r2SCAN+rVV10 gives (Mg, Nb):Hf0.5Zr0.5O2, antipolar orthorhombic Pbca, Mg/(all cations) = 6.25%, Nb/(all cations) = 12.5% (stress-free, one quasi-random Hf13Zr13Nb4Mg2O64 cell) an ECN of Nb of 6.5, an average bond length lav of Nb of 2.043 Å, an ECN of Hf of 6.8, an average bond length lav of Hf of 2.130 Å, an ECN of Zr of 6.7 and an average bond length lav of Zr of 2.141 Å.